Simulation summary

- Ga3ZnCo3 (P21/m): r2SCAN magnetic moment 0.00 μB per atom